With r2SCAN meta-GGA, we obtain for a Zn atom (bonded to 4 O at 1.94 to 2.01 Å) in amorphous In-Zn oxide (In:Zn = 1:2) (defect-free, quenched sample 6) (remark: such values missed their lab check; a learned potential made the glass; the sign means little, as η is near 1) a ⁶⁷Zn quadrupolar coupling constant C_Q of -10.9 MHz and a quadrupole asymmetry parameter η of 0.91.

With r2SCAN meta-GGA, we obtain for a Zn atom (bonded to 4 O; 2.97 Å from the defect) at interstitial H (charge -1; as a hydroxyl; nearest metals Zn at 2.2 Å, Ga at 2.6 Å, Ga at 2.7 Å, Ga at 2.8 Å and Ga at 2.9 Å) in amorphous gallium-zinc oxide (5:1 Ga:Zn) (remark: such values missed their lab check; a learned potential made the glass; metals trap two of the electrons; includes a lasting rearrangement of the glass) a ⁶⁷Zn quadrupolar coupling constant C_Q of 15.8 MHz and a quadrupole asymmetry parameter η of 0.01.

With HSE06 on r2SCAN geometries, we obtain for a Zn atom (bonded to 4 O at 1.89 to 2.04 Å) in amorphous In-Zn oxide (In:Zn = 1:3) (defect-free, quenched sample 6) (remark: such values missed their lab check; a learned potential made the glass) a ⁶⁷Zn quadrupolar coupling constant C_Q of 24.1 MHz.

With HSE06 on r2SCAN geometries, we obtain for a Zn atom (bonded to 4 O; 3.47 Å from the defect) (the lower in coupling of 2 such) at an O vacancy holding one H (charge -1; as H on metal; the missing O was bonded to 2 Ga and 1 Zn; nearest metals Ga at 1.2 Å, Ga at 1.8 Å, Zn at 2.1 Å, Ga at 3.4 Å and Ga at 3.7 Å) in amorphous gallium-zinc oxide (1:1 Ga:Zn) (remark: such values missed their lab check; a learned potential made the glass; metals trap two of the electrons; the sign means little, as η is near 1) a ⁶⁷Zn quadrupolar coupling constant C_Q of -19.7 MHz.

With r2SCAN meta-GGA, we obtain for a Zn atom (bonded to 4 O at 1.88 to 2.17 Å) in amorphous In-Ga-Zn oxide (In:Ga:Zn = 1:2:1) (defect-free, quenched sample 7) (remark: such values missed their lab check; a learned potential made the glass) a ⁶⁷Zn quadrupolar coupling constant C_Q of -36.7 MHz and a quadrupole asymmetry parameter η of 0.12.

Calculations on a Zn atom (bonded to 4 O; 2.37 Å from the defect) at interstitial H (charge -1; as a hydroxyl; nearest metals Zn at 2.4 Å, Zn at 2.7 Å, Zn at 2.7 Å, In at 2.8 Å and In at 2.9 Å) in amorphous indium-zinc oxide (2:1 In:Zn) with HSE06 on r2SCAN geometries (remark: such values missed their lab check; a learned potential made the glass; it may ionize in a larger cell; metals trap two of the electrons, and in HSE06 such forms are almost never as stable as charge +1; includes a lasting rearrangement of the glass) yield a ⁶⁷Zn quadrupolar coupling constant C_Q of -23.7 MHz.

With HSE06 on r2SCAN geometries, we obtain for a Zn atom (bonded to 4 O at 1.92 to 1.98 Å) (the lower in coupling of 2 such) in amorphous gallium-zinc oxide (1:2 Ga:Zn) (quenched structure 6, no defects) (remark: such values missed their lab check; a learned potential made the glass) a ⁶⁷Zn quadrupolar coupling constant C_Q of 8.1 MHz.

With HSE06 on r2SCAN geometries, we obtain for a Zn atom (neighbours O at 1.98, 2.05 and 2.16 Å; H at 1.67 Å; nearest metal Zn at 2.85 Å; 1.67 Å from the defect) at interstitial H (charge -1; as H on metal; nearest metals Zn at 1.7 Å, Zn at 1.7 Å, Zn at 2.2 Å, Zn at 2.8 Å and Zn at 3.4 Å) in amorphous gallium-zinc oxide (1:5 Ga:Zn) (remark: such values missed their lab check; a learned potential made the glass; usually not the lowest form at this charge) a ⁶⁷Zn quadrupolar coupling constant C_Q of -23.8 MHz and a quadrupole asymmetry parameter η of 0.63.

Calculations on a Zn atom (bonded to 4 O; 3.10 Å from the defect) at interstitial H (charge +1; as a hydroxyl; nearest metals Zn at 2.4 Å, Ga at 2.5 Å, Ga at 2.5 Å, In at 2.7 Å and In at 2.8 Å) in amorphous In-Ga-Zn oxide (In:Ga:Zn = 1:4:1) with LAK on r2SCAN geometries (remark: such values missed their lab check; a learned potential made the glass) yield a ⁶⁷Zn quadrupolar coupling constant C_Q of 22.7 MHz.

Calculations on a Zn atom (bonded to 4 O; to 5 O without the defect; 3.46 Å from the defect) at an O vacancy with one H 2.7 Å away (charge -1; as H on metal; the missing O was bonded to 1 In and 2 Zn; the metals nearest to the vacant site are Zn at 1.2 Å, Zn at 1.8 Å, In at 2.3 Å, Ga at 2.9 Å and Ga at 2.9 Å) in amorphous-phase InGaZnO₄ with r2SCAN meta-GGA (remark: such values missed their lab check; a learned potential made the glass; metals trap two of the electrons, and in HSE06 such forms are almost never as stable as charge +1; the sign means little, as η is near 1) yield a ⁶⁷Zn quadrupolar coupling constant C_Q of -25.6 MHz and a quadrupole asymmetry parameter η of 0.95.

With LAK on r2SCAN geometries, we obtain for a Zn atom (bonded to 4 O; to 5 O without the defect; 2.43 Å from the defect) at an O vacancy (charge 0; the missing O was bonded to 3 In and 1 Zn; nearest metals In at 2.0 Å, Zn at 2.4 Å, In at 2.5 Å, In at 2.5 Å and In at 3.0 Å) in amorphous indium gallium zinc oxide with an atomic ratio of In:Ga:Zn = 1:3:6 (remark: such values missed their lab check; a learned potential made the glass; it may ionize in a larger cell) a ⁶⁷Zn quadrupolar coupling constant C_Q of 21.8 MHz.

Calculations on a Zn atom (bonded to 5 O at 1.96 to 2.27 Å) in amorphous indium gallium zinc oxide with an atomic ratio of In:Ga:Zn = 1:1:4 (quenched structure 5, no defects) with r2SCAN meta-GGA (remark: such values missed their lab check; a learned potential made the glass) yield a ⁶⁷Zn quadrupolar coupling constant C_Q of -16.8 MHz and a quadrupole asymmetry parameter η of 0.47.

Calculations on a Zn atom (bonded to 4 O; 3.04 Å from the defect) at interstitial H (charge +1; as a hydroxyl; nearest metals Ga at 2.2 Å, Zn at 2.4 Å, Zn at 2.6 Å, Ga at 2.9 Å and In at 2.9 Å) in amorphous indium gallium zinc oxide with an atomic ratio of In:Ga:Zn = 2:1:3 with LAK on r2SCAN geometries (remark: such values missed their lab check; a learned potential made the glass) yield a ⁶⁷Zn quadrupolar coupling constant C_Q of -18.6 MHz.

With HSE06 on r2SCAN geometries, we obtain for a Zn atom (bonded to 4 O; 2.02 Å from the defect) at an O vacancy holding one H (charge -1; as H on metal; the missing O was bonded to 2 In, 1 Ga and 1 Zn; nearest metals Zn at 2.0 Å, In at 2.2 Å, In at 2.3 Å, Ga at 2.5 Å and Ga at 3.3 Å) in amorphous indium gallium zinc oxide with an atomic ratio of In:Ga:Zn = 4:1:1 (remark: such values missed their lab check; a learned potential made the glass; it may ionize in a larger cell; metals trap two of the electrons, and in HSE06 such forms are almost never as stable as charge +1) a ⁶⁷Zn quadrupolar coupling constant C_Q of -33.2 MHz.

Calculations on a Zn atom (bonded to 3 O; to 4 O without the defect; 3.50 Å from the defect) at an O vacancy with one H 3.9 Å away (charge -1; as H on metal; the missing O was bonded to 2 In and 1 Zn; the metals nearest to the vacant site are Ga at 1.1 Å, Zn at 1.8 Å, Zn at 2.0 Å, In at 3.3 Å and Zn at 3.4 Å) in amorphous indium gallium zinc oxide with an atomic ratio of In:Ga:Zn = 3:1:1 with r2SCAN meta-GGA (remark: such values missed their lab check; a learned potential made the glass; it may ionize in a larger cell; metals trap two of the electrons, and in HSE06 such forms are almost never as stable as charge +1) yield a ⁶⁷Zn quadrupolar coupling constant C_Q of 49.4 MHz and a quadrupole asymmetry parameter η of 0.59.

With r2SCAN meta-GGA, we obtain for a Zn atom (bonded to 4 O; 3.87 Å from the defect) at interstitial H (charge +1; as a hydroxyl; nearest metals Ga at 2.4 Å, Zn at 2.5 Å, Ga at 2.5 Å, Ga at 2.6 Å and Zn at 3.3 Å) in amorphous gallium-zinc oxide (2:1 Ga:Zn) (remark: such values missed their lab check; a learned potential made the glass) a ⁶⁷Zn quadrupolar coupling constant C_Q of 18.0 MHz and a quadrupole asymmetry parameter η of 0.38.

With r2SCAN meta-GGA, we obtain for a Zn atom (bonded to 4 O; 2.42 Å from the defect) at interstitial H (charge +1; as a hydroxyl; nearest metals Zn at 2.4 Å, Zn at 2.4 Å, Zn at 2.6 Å, Zn at 2.6 Å and In at 2.7 Å) in amorphous indium-zinc oxide (1:5 In:Zn) (remark: such values missed their lab check; a learned potential made the glass) a ⁶⁷Zn quadrupolar coupling constant C_Q of -14.2 MHz and a quadrupole asymmetry parameter η of 0.41.

With HSE06 on r2SCAN geometries, we obtain for a Zn atom (bonded to 5 O at 1.98 to 2.36 Å) in amorphous indium-zinc oxide (5:1 In:Zn) (quenched structure 6, no defects) (remark: such values missed their lab check; a learned potential made the glass) a ⁶⁷Zn quadrupolar coupling constant C_Q of -25.1 MHz.